Calculated properties

crystal; space group; system; functional; remark; result
lithium niobium oxide LiNbO₂; R3m; N_O defect, under growth conditions most conducive to the defect, on the 3a site at (0, 0, 0.59); r2SCAN with HSE06 band edges; -; ΔH_f (E_F = E_VBM + E_g/2) 0.08 eV
zinc-blende AlAs; -; interstitial Au diffusion, singly negative; r2SCAN meta-GGA; -; activation energy for 3D migration 0.79 eV
gold zirconium fluoride AuZrF₆; P-1; -; r2SCAN+rVV10; -; "E above hull 143 meV per atom; crystal binding energy relative to isolated atoms 4.69 eV atom⁻¹; density 5.64 g/cm3; formation enthalpy with spin-orbit coupling -2.803 eV atom⁻¹"
SnZn₂SiAs₄(101) surface; I-4; As termination above Zn, from the bulk band edges; HSE06 hybrid DFT; -; electron affinity 3.67 eV
InCdSbTe; R3m; F_Te defect, at the allowed chemical potentials that minimize its formation energy; r2SCAN+rVV10 with HSE06 band edges; -; ΔH_f (E_F = E_VBM + E_g/2) 1.23 eV
YMg₂Pt intermetallic; Cmcm; (100)-oriented surface, YMg₂Pt termination above YMg₂Pt; r2SCAN meta-GGA; -; isotropic surface stress f (tensile positive) 0.8 N/m
wurtzite GaN; P63mc; Sc on Ga's site next to Sn on Ga's site; HSE06 hybrid DFT; shallow levels aren't counted; charge state with the lowest formation energy at every E_F in the gap 1 e
zinc indium tin antimonide ZnIn₂SnSb₄; I-42m; (110)-oriented surface, Sb termination above 2 In, from the bulk band edges; r2SCAN+rVV10; -; ionization potential (IP) 4.61 eV